First-principles data

BEEF-vdW run on Nb3Mo3PtAl [R3] (remark: doubtful: the average over energy may be far from the value at the Fermi level itself, and can even change the other way) finished: electronic DOS in a window of about ±0.2 eV centered on the Fermi energy = 1.256 states/eV per atom